DFT results

| Crystal | Symmetry | Method | Result |
|---|---|---|---|
| Ba1 Li3 N3 Tc1 | R-3, No. 148 | r²SCAN | enthalpy of formation -0.71 eV atom⁻¹ |
| SrMg3Sn2 | C2/m | r²SCAN | density of states at the Fermi energy 0.26 per eV per atom |
| V2AuGa | P4/mmm | r²SCAN | vanadium 3d density of states at the Fermi energy per eV per vanadium atom 0.49; gold 5d density of states at the Fermi energy per eV per gold atom 0.090; gallium 4s density of states at the Fermi energy per eV per gallium atom 0.009; gallium 4p density of states at the Fermi energy per eV per gallium atom 0.18 |
| Ba2 Np1 Se4 | Pbam, No. 55 | r2SCAN+rVV10 | atomic volume 32.8 Å³/atom |